With r2SCAN+SOC, we obtain for the (100) surface of K3F2Br (space group Immm) (12.8 Å film) an E_vac − E_VBM of 5.2 eV. Calculations on CrKLiO4(100) (space group I-4, tetragonal) (5.5 Å thick film) with HSE12s yield an E_vac − E_VBM of 7.0 eV. With r2SCAN+D3(BJ), we obtain for distrontium cerate(100) (space group Pbam, orthorhombic) (12.1 Å thick film) an E_vac − E_VBM of 5.1 eV. With optPBE-vdW, we obtain for the (100) surface of K2NaScF6 (space group I4/m) (11.9 Å film) an E_vac − E_VBM of 7.0 eV. Calculations on a nanosheet of Bi2SSb2Te5 (space group Cm, monoclinic) (number of layers: 1) with LDA yield an E_vac − E_VBM of 5.2 eV. With HISS, we obtain for AlAsGaSb(100) (space group Pmm2, orthorhombic) (6.3 Å thick film) an E_vac − E_VBM of 5.3 eV. With HSE12, we obtain for the (11-20) surface of CaLaPTe (space group R3m) (10.8 Å film) an E_vac − E_VBM of 4.3 eV. With r2SCAN, we obtain for Ga at the B position (GaB) in a sheet of boron monoselenide (substitution level 1/32) an E_vac − E_VBM of 5.8 eV. Calculations on H4KMgRb(100) (space group I4mm, tetragonal) (8.1 Å thick film) with LDA yield an E_vac − E_VBM of 3.3 eV. With PBEsol, we obtain for Ga3N2P(100) (space group Imm2, orthorhombic) (10.2 Å thick film) an E_vac − E_VBM of 5.5 eV. Calculations on the (010) surface of InAl3Sb4 (space group Cm) (4.4 Å film) with PBEsol yield an E_vac − E_VBM of 5.1 eV. With HSEsol, we obtain for a (110) film of Cs2NaScH6 (about 9 Å thick, with F for the outermost H) an E_vac − E_VBM of 5.9 eV.